Calculated properties

r2SCAN+D3(BJ) gives Cd substituting for Si in orthorhombic SiSe2 in Ibam (1 in 12) a net spin magnetisation per cell of 2 Bohr magnetons and a maximum site-projected spin moment of 0.190 Bohr magnetons. PBEsol gives the neutral aluminum vacancy (site 2 of 3) in Al3GaInP5 in No. 1 (40-atom cell) (remark: doubtful: the moment doesn't fit the electron count, so bands are partly filled on this k-mesh) a net spin magnetisation per cell of 0.570 Bohr magnetons and a maximum site-projected spin moment of 0.125 Bohr magnetons. BLYP gives La substituting for Zr in reidite (ZrSiO4) in I41/a (1 in 4) a net spin magnetisation per cell of 0.999 Bohr magnetons and a maximum site-projected spin moment of 0.180 Bohr magnetons. PBEsol gives cobalt on the copper site in CuNa5O2S in No. 123 (1 in 4) a net spin magnetisation per cell of 2 Bohr magnetons and a maximum site-projected spin moment of 1.757 Bohr magnetons. PBEsol gives the neutral hydrogen vacancy (site 3 of 4) in H4N2TeZn in No. 4 (32-atom cell) a net spin magnetisation per cell of 1 Bohr magnetons. r2SCAN predicts that a neutral arsenic self-interstitial in AsI6MnTl in No. 149 (27-atom cell) has a net spin magnetisation per cell of 14 Bohr magnetons and a maximum site-projected spin moment of 4.607 Bohr magnetons. PBEsol gives manganese on the lithium site in lithium niobite (LiNbO2) (12.5% Mn) a net spin magnetisation per cell of 4 Bohr magnetons and a maximum site-projected spin moment of 3.870 Bohr magnetons. AM05 predicts that Cu substituting for Si in Zn2SiO4-V in Imma (1 in 4) (remark: doubtful: the moment doesn't fit the electron count, so bands are partly filled on this k-mesh) has a net spin magnetisation per cell of 2.695 Bohr magnetons and a maximum site-projected spin moment of 0.774 Bohr magnetons.